First-principles data

amorphous SiO2 with 4.1 OH per nm², reaction [C4H9O3P]H* + RuO4 → [C4H9O3P]ORuO2(OH)* at a full inhibitor layer of butylphosphonic acid (bound by BuPO3H2 + OH* → PC4H10O3* + H2O; 3.4 per nm²), less one molecule per cell,, 1.45 nm² cell, gas at 10 Pa / transition-state theory on r2SCAN+rVV10 (remark: not checked against measurements; one patch of a glass that a learned potential made; the slab has a lower form; with estimated vibrations) / Arrhenius activation energy of the reaction from the adsorbed state (250 °C): 1.06 eV / log10 of the prefactor of the reaction from the adsorbed state in s⁻¹ (250 °C): 12.0 / log10 of the rate constant of the reaction from the adsorbed state in s⁻¹ (250 °C): 1.8 / log10 of the reverse rate constant in s⁻¹ (250 °C): -4.0 / log10 of the reaction probability per collision (250 °C): -8.5